formula & symmetry & case & method & remark & result \\
\hline
TiCu4Al3 & I4/mmm & - & GGA-PBEsol & - & density of electronic states g(E) within roughly 0.2 eV on either side of the Fermi level 0.564 states/eV per atom; arithmetic mean of the Voigt and Reuss shear moduli 44.43 GPa; polycrystalline Young's modulus (Hill) 120.1 GPa; c$_{11}$ 232.0 GPa; c$_{12}$ 58.34 GPa; c$_{13}$ 125.5 GPa \\
rhombohedral MoB$_{3}$ & R$\bar{3}$m & +2.4% equibiaxial strain in (0001) & GGA-PBEsol & - & density of electronic states g(E) within roughly 0.2 eV on either side of the Fermi level 0.120 states/eV per atom; strain energy E$_{s}$ 18.86 meV atom⁻¹; average of the two in-plane principal stresses (tension taken as positive) 13.48 GPa \\
tetragonal La$_{2}$PSb & P4/mmm & - & HSE06 & - & density of electronic states g(E) within roughly 0.2 eV on either side of the Fermi level 0.050 states/eV per atom; arithmetic mean of the Voigt and Reuss shear moduli 40.41 GPa; polycrystalline Young's modulus (Hill) 100.2 GPa; c$_{11}$ 114.7 GPa; c$_{12}$ 56.38 GPa; c$_{13}$ 20.95 GPa \\
Mg4YSc3Ir2 & Amm2 & - & AM05 & - & density of electronic states g(E) within roughly 0.2 eV on either side of the Fermi level 0.523 states/eV per atom \\
Ca3AgSn2 & P4/mmm & - & r²SCAN & - & density of electronic states g(E) within roughly 0.2 eV on either side of the Fermi level 0.444 states/eV per atom; Drude ħω_p (rms average over x, y and z) 5.195 eV; bare in-plane plasma frequency ω$_{p}$,ab 6.110 eV; c-axis Drude plasma frequency 2.509 eV; ρ$_{0λ}$ averaged over transport directions 16.08 10⁻¹⁶ Ω m²; resistivity–mean free path product in the basal plane 12.25 10⁻¹⁶ Ω m² \\
Ca2Zn3 & P-3m1 & - & rSCAN & - & density of electronic states g(E) within roughly 0.2 eV on either side of the Fermi level 0.595 states/eV per atom \\
tetragonal CuNb$_{2}$Sb$_{3}$ & P$\bar{4}$m2 & - & vdW-DF2 & - & density of electronic states g(E) within roughly 0.2 eV on either side of the Fermi level 0.701 states/eV per atom \\
orthorhombic Au$_{3}$Zn$_{2}$Al & Cmmm & - & LDA & - & density of electronic states g(E) within roughly 0.2 eV on either side of the Fermi level 0.228 states/eV per atom \\
rhombohedral PdPtF$_{6}$ & R$\bar{3}$ & - & HSE06 & doubtful: it relaxed to a cell whose proportions differ from the given one's by over 8% & density of electronic states g(E) within roughly 0.2 eV on either side of the Fermi level 0.561 states/eV per atom \\
La2Cu2GeSi & P4mm & on the lattice of La2Ru2GeSi & optB88-vdW & - & density of electronic states g(E) within roughly 0.2 eV on either side of the Fermi level 0.562 states/eV per atom \\
WMoRuPt & Pmmm & - & WC+SOC & - & density of electronic states g(E) within roughly 0.2 eV on either side of the Fermi level 0.603 states/eV per atom; average electron speed at the Fermi level 5.518 10⁵ m/s \\
MnPt5 & Cmmm & - & vdW-DF & - & density of electronic states g(E) within roughly 0.2 eV on either side of the Fermi level 1.001 states/eV per atom; spin polarization near the Fermi level 16.99 %; largest local spin magnetic moment μ$_{spin}$ 3.912 μB \\
orthorhombic La$_{3}$NAs$_{2}$ & Immm & - & GGA-PBEsol & - & density of electronic states g(E) within roughly 0.2 eV on either side of the Fermi level 0.200 states/eV per atom; arithmetic mean of the Voigt and Reuss shear moduli 42.80 GPa; polycrystalline Young's modulus (Hill) 109.2 GPa; VRH Poisson's ratio 0.275; aggregate compressional wave velocity V$_{P}$ 4.616 km/s; polycrystalline transverse sound velocity 2.571 km/s \\
monoclinic NiAl$_{5}$ & C2/m & - & LDA & - & density of electronic states g(E) within roughly 0.2 eV on either side of the Fermi level 0.384 states/eV per atom \\
TaPd & P4/nmm & - & LDA & - & density of electronic states g(E) within roughly 0.2 eV on either side of the Fermi level 0.564 states/eV per atom; average electron speed at the Fermi level 4.471 10⁵ m/s \\
tetragonal MgPt$_{2}$Si & I4/mmm & lattice fixed to that of MgPt$_{2}$Ga & r²SCAN & - & density of electronic states g(E) within roughly 0.2 eV on either side of the Fermi level 0.671 states/eV per atom; average electron speed at the Fermi level 4.367 10⁵ m/s; Drude ħω_p (rms average over x, y and z) 6.255 eV; bare in-plane plasma frequency ω$_{p}$,ab 4.976 eV; c-axis Drude plasma frequency 8.237 eV; ρ$_{0λ}$ averaged over transport directions 9.033 10⁻¹⁶ Ω m² \\